gaseous Ge(NMe2)4, name: tetrakis(dimethylamino)germane / ωB97M-V//ωB97X-D3(BJ) / N 2p share of the orbital emptied by vertical ionization 78 % / H 1s share of the orbital emptied by vertical ionization 18 % / root-mean-square radius of the orbital emptied by vertical ionization 2.2 Å
gaseous TiCp(NH2)3, name: triamido(cyclopentadienyl)titanium / ωB97M-V//ωB97X-D3(BJ) / N 2p share of the orbital emptied by vertical ionization 65 % / C 2p share of the orbital emptied by vertical ionization 22 % / Ti 3d share of the orbital emptied by vertical ionization 10 % / root-mean-square radius of the orbital emptied by vertical ionization 2.1 Å
gaseous SnMe(NH2)3, name: triamido(methyl)tin / ωB97M-V//ωB97X-D3(BJ) / N 2p share of the orbital emptied by vertical ionization 98 % / root-mean-square radius of the orbital emptied by vertical ionization 2.1 Å
gaseous NMe2Pr, name: N,N-dimethylpropylamine / ωB97M-V//ωB97X-D3(BJ) / N 2p share of the orbital emptied by vertical ionization 67 % / H 1s share of the orbital emptied by vertical ionization 22 % / C 2p share of the orbital emptied by vertical ionization 6 % / N 2s share of the orbital emptied by vertical ionization 4 % / root-mean-square radius of the orbital emptied by vertical ionization 1.5 Å